1. CF-adsorbed α-cristobalite SiO$_{2}$ (101) surface, 4.9 single silanol groups/nm², molecularly adsorbed at 0.61 per nm²: ωB97M-V//r²SCAN+rVV10 (remark: the same calculation in r2SCAN+rVV10 missed its lab check; at best metastable, as a reacted form is lower in r2SCAN+rVV10) adsorption energy, negative when adsorption is favourable -0.13 eV
2. H$_{2}$O adsorption on Si(100)-2×1 with a single H on each atom of every dimer, molecularly adsorbed at 0.85 per nm²: RPA@PBEsol//r²SCAN+rVV10 (remark: not checked against measurements) adsorption energy, negative when adsorption is favourable -0.14 eV